DFT results

When Zr₆Zn₂₃As [Fm-3m] is calculated with r²SCAN, the bulk modulus is 115 GPa.

We ran r²SCAN on Mg₅Al₂ [C2/m] and found that its formation energy is 0.03 eV/atom.